Calculated properties

With GGA-PBEsol, we obtain for monoclinic Mg-In-Ga compound Mg₄In₄Ga (space group Cm) a calculated band-gap energy of 0.00 eV.